amorphous InGaZnO4 with 6.9 OH groups/nm², surface Ga atom (bonded to 4 O, and to F of the adsorbate; 1.8 Å below the adsorbate-free surface's top heavy atom) beside reacted NF3 (split into FNO (with O from the slab, with no bond to the surface), F (on Ga and Zn) and F (on Ga)), 0.86 nm⁻² coverage / HSE06 ΔSCF on r2SCAN+rVV10 geometries (remark: its lab check passed, but had no case like this; one small patch, and a learned potential made the glass; the surface is metastable, as it has a lower form; other products may be lower) / Ga 2p3/2 binding energy shift relative to the substrate peak: 0.99 eV
gaseous tris(diethylamido)gallium (Ga(NEt2)3), Ga atom (bonded to 3 N), free molecule / r2SCAN ΔSCF on r2SCAN+rVV10 geometries (remark: its lab check passed, but lacked some of these elements) / Ga 2p3/2 binding energy shift relative to Ga bonded to 3 C in gas-phase trimethylgallium: -0.75 eV / initial-state part of the Ga 2p3/2 shift (relative to Ga bonded to 3 C in gaseous GaMe3): -0.25 eV / final-state (screening) part of the Ga 2p3/2 shift (relative to Ga bonded to 3 C in gaseous GaMe3): -0.50 eV
hydroxylated β-Ga2O3(010), with 5.8 terminal OH and 5.8 bridging OH per nm², Ga atom (in GaHO; bonded to O, and to 4 O of the surface) of the adsorbed product of the step (O)2GaEt* + H2O → (O)2Ga(OH)* + C2H6 (earlier: GaEt3 binds at O-H and loses Et as C2H6, then the grafted group loses Et as C2H6 to another O-H), coverage 0.73 per nm² / r2SCAN ΔSCF on r2SCAN+rVV10 geometries (remark: its lab check passed, but had no case like this; the product may have lower forms) / Ga 2p3/2 binding energy shift relative to the substrate peak: -0.05 eV / Ga 2p3/2 XPS shift due to initial-state effects, measured from the substrate's own peak: -0.43 eV / Ga 2p3/2 core-level shift from the substrate line (final-state part only): 0.38 eV
amorphous SiO2 with 4.1 OH groups/nm², Ga atom (in C2H5Ga; bonded to C, and to 2 O of the surface) of the adsorbed product of the step O-H* + O-GaEt2* → (O)2GaEt* + C2H6 (earlier: GaEt3 binds at O-H and loses Et as C2H6), 0.69 nm⁻² coverage / PBEsol ΔSCF on r2SCAN+rVV10 geometries (remark: not checked against measurements; one small patch, and a learned potential made the glass; the surface is metastable, as it has a lower form; the product may have lower forms) / core-level Ga 2p3/2 binding-energy shift (relative to Ga bonded to 3 C in gaseous GaEt3): 1.47 eV
gaseous triisopropylgallium (Ga(iPr)3), Ga atom (bonded to 3 C), free molecule / RPBE ΔSCF on r2SCAN+rVV10 geometries (remark: its lab check passed, but lacked some of these elements) / Ga 2p3/2 binding energy shift relative to Ga bonded to 3 C in gas-phase trimethylgallium: -0.62 eV
gaseous chlorodimethylgallium (GaMe2Cl), Ga atom (bonded to 2 C and Cl), isolated molecule / HSE06 ΔSCF on r2SCAN+rVV10 geometries (remark: its lab check passed, but lacked some of these elements) / Ga 2p3/2 binding energy shift relative to Ga bonded to 3 C in gas-phase trimethylgallium: 1.09 eV
bare GaAs(110) surface, Ga atom (in C2H6Ga; bonded to 2 C, and to As of the surface) of reacted GaMe3 (split into C2H6Ga (on As) and CH3 (on Ga)), 0.74 nm⁻² coverage / HSE06 ΔSCF on r2SCAN+rVV10 geometries (remark: its lab check passed, but had no case like this; other products may be lower) / Ga 2p3/2 binding energy shift relative to the substrate peak: 0.58 eV
clean (111) surface of iridium, Ga atom (bonded to 3 C) of intact adsorbed GaMe3, 0.98 nm⁻² coverage / PBEsol ΔSCF on r2SCAN+rVV10 geometries (remark: not checked against measurements; at best metastable, as a reacted form is lower; a charge-transfer final state, so the main line may lie higher) / core-level Ga 2p3/2 binding-energy shift (relative to Ga bonded to 3 C in gaseous GaMe3, after adding the adsorbate-free surface's work function): -0.46 eV